First-principles data

KMgBiI6 (space group P312, no. 149), under biaxial strain of +1% in the (0001) plane | HSE06 hybrid DFT | lattice constant a: 7.821 Å | lattice constant c: 7.745 Å | density: 4.185 g/cm³ | mean distance to the nearest neighbour: 3.030 Å | shortest distance from Mg to its first shell of neighbours: 2.939 Å | longest distance from Mg to its first shell of neighbours: 2.939 Å
ScRh2Ga (space group Cmcm) | MACE-MPA-0 (machine-learned potential) | formation energy: -0.8 eV/atom
W2TiS5Te (space group Cm, no. 8), under biaxial strain of +1% in the (001) plane | HSE06+D3 | computed smallest direct gap: 0.892 eV | energy relative to the unstrained cell: 1.159 meV/atom | mean in-plane stress, positive in tension: 1.084 GPa
CdSnSTe (space group Pm, no. 6) | DFT (PBEsol) | volume: 26 Å³/atom